Compound; Functional; Result
CH2NH* on Mo(111); rev-vdW-DF2; "ΔZPE of adsorption 0.03 eV; net Bader charge of the adsorbate -0.81 e; Δφ on adsorption at 1.2 nm² per adsorbate -0.25 eV; maximum harmonic vibrational wavenumber of the adsorbate 3354 cm⁻¹"
adsorbed C2H2 on Si-terminated tetragonal MoSi2(112); rev-vdW-DF2; "ΔZPE of adsorption 0.1 eV; net Bader charge of the adsorbate -1.70 e; Δφ on adsorption at 1.24 nm² per adsorbate -0.18 eV; maximum harmonic vibrational wavenumber of the adsorbate 3020 cm⁻¹"
BF3* on Ru(0001); rev-vdW-DF2; "ΔZPE of adsorption 0.01 eV; net Bader charge of the adsorbate -0.08 e; Δφ on adsorption at 1.02 nm² per adsorbate -0.05 eV; maximum harmonic vibrational wavenumber of the adsorbate 1381 cm⁻¹"